Computed values

PBEsol gives cubic K2SiF6 a me* of 0.57 mₑ. PBE gives Ta2W3CN4 [I4/mmm] (keeping the Ta2Nb3CN4 lattice) a density of states within about 0.2 eV of the Fermi energy of 0.581 states/eV per atom.